DFT results

[r2SCAN+D3(BJ)] BiSe2 (No. 12), free-standing 2D crystal, 1 layer thick: ionization energy = 5.61 eV